First-principles data

Compound	Space group	System	Method	Result
tungsten disulfide (WS2)	-	tungsten recoil atom, 2H polytype (6 S neighbours), 150-atom box at 0 K on the r2SCAN+rVV10 lattice, knock-on velocity parallel to [-0.32 1 -0.68 -0.47], 16° from head-on at a bonded neighbour, clearing the S atom 2.3 Å ahead by 0.7 Å, single 18.8 eV knock-on run	r2SCAN molecular dynamics	kinetic energy of the primary knock-on atom at 10.43 fs 15.73 eV; kinetic energy of the primary knock-on atom at 13.2 fs 14.00 eV; kinetic energy of the primary knock-on atom at 19.3 fs 10.02 eV; kinetic energy of the primary knock-on atom at 28.46 fs 6.52 eV; kinetic energy of the primary knock-on atom at 42.08 fs 5.16 eV; kinetic energy of the primary knock-on atom at 62.05 fs 5.20 eV
Sb2Te3	-	recoiling Te atom, tetradymite structure, bonded to 6 Sb, 140-atom cell at 0 K, at r2SCAN+rVV10's lattice, kicked along [0.07 -1 0.93 0.13], 47° from pointing at a bonded neighbour, on a line that passes 1.9 Å from the Te atom 4.0 Å ahead, one trajectory after a recoil of 13.1 eV	r2SCAN molecular dynamics	kinetic energy of the primary knock-on atom at 881.9 fs 0.17 eV
hafnium oxide (HfO2)	-	hafnium recoil atom, monoclinic P2_1/c baddeleyite structure with a < b < c and β = 99°, CN = 7 (O), 192-atom cell, 0 K, knock-on about 3° from the direction straight at one bonded neighbour, 3° off aiming at a bonded neighbour, 112° to [001], line of flight 0.2 Å from the O atom 2.0 Å in front, one MD trajectory after a 51.4 eV recoil	r2SCAN molecular dynamics	kinetic energy of the primary knock-on atom at 92.81 fs 0.63 eV; kinetic energy of the primary knock-on atom at 139.21 fs 0.44 eV; kinetic energy of the primary knock-on atom at 206.61 fs 0.23 eV; kinetic energy of the primary knock-on atom at 311.6 fs 0.50 eV; kinetic energy of the primary knock-on atom at 465.35 fs 0.50 eV; kinetic energy of the primary knock-on atom at 694.09 fs 0.01 eV
AlAs	F-43m	recoiling Al atom, bonded to 4 As, 144-atom cell at 0 K, kicked along [0.27 -0.77 1], 48° from pointing at a bonded neighbour, on a line that passes 1.0 Å from the Al atom 3.9 Å ahead, one trajectory after a recoil of 10.9 eV	r2SCAN molecular dynamics	kinetic energy of the primary knock-on atom at 405.04 fs 0.25 eV
cubic boron nitride (BN)	F-43m, No. 216	boron recoil atom, one simulation of a primary knock-on atom with 4 bonds to nitrogen, 0 K cell of 184 atoms, launched with 39.1 eV roughly 3° off [111] and 3° from head-on toward a bonded neighbor, launch line passing 0.1 Å from the nitrogen atom 1.6 Å ahead	r2SCAN molecular dynamics	kinetic energy of the primary knock-on atom at 23.12 fs 2.15 eV; kinetic energy of the primary knock-on atom at 35.03 fs 0.31 eV; kinetic energy of the primary knock-on atom at 51.66 fs 1.65 eV; kinetic energy of the primary knock-on atom at 78.57 fs 0.27 eV; kinetic energy of the primary knock-on atom at 114.45 fs 0.17 eV